Calculated properties

Task: estimate the rev-vdW-DF2 result for RhCp(CO)2 adsorbed on Rh(111).
Answer: shortest bond from adsorbate Rh to surface Rh 2.64 angstrom, shortest C–Rh bond length between adsorbate and surface 1.93 angstrom, longest Rh-C bond length in the adsorbate 2.31 angstrom, longest carbon-carbon bond length in the adsorbate 1.44 angstrom and adsorbate C–O bond length 1.18 angstrom